{"compound": "Zr4VIrGa2", "space_group": "I4/mmm", "method": "PBEsol", "V/N [Å³/atom]": 17.8}
{"compound": "Zr₂Hf₃CN₄", "space_group": "I4mm, #107", "system": "P dopant on a C site, 1 in 5", "method": "HSE06", "density of electronic states g(E) within roughly 0.4 eV on either side of the Fermi level [states/eV per atom]": 0.229}